Calculated properties

one-shot HSE06 on r²SCAN+rVV10 orbitals and geometries run on unsupported 6-cation-layer ZrO2 (100) slab cleaved from the antipolar Pbca phase, indices referred to a 10.1 × 5.3 × 5.1 Å cell, 1 O adsorbed as peroxide per 27 Å² surface cell on each side (remark: not checked against measurements; the k-mesh can miss a band edge) finished: electron affinity (from the bulk band edge, mean of both faces) = 3.00 eV
r²SCAN+rVV10 run on polar o-phase (Pca21) Hf0.5Zr0.5O2 (011) film with 8 layers of metal ions and vacuum on both sides, polar axis along c, alternating Hf and Zr planes, 1 H2O adsorbed on each surface and 1 H⁺ transferred from the positive to the negative surface per 37 Å² cell (remark: not checked against measurements; sensitive to the arrangement of H; the k-mesh can miss a band edge) finished: electron affinity (from the bulk band edge, polarization's positive face) = 2.82 eV, electron affinity (from the bulk band edge, polarization's negative face) = 2.56 eV
one-shot HSE06 on r²SCAN+rVV10 orbitals and geometries run on a free-standing (100) film of 4 cation layers cut from polar orthorhombic (Pca21) HfO2, polar axis c, with 2 × (O replaced by 2 F) on each face per 25 Å² cell (remark: not checked against measurements; the k-mesh can miss a band edge) finished: electron affinity (from the bulk band edge, mean of both faces) = 4.00 eV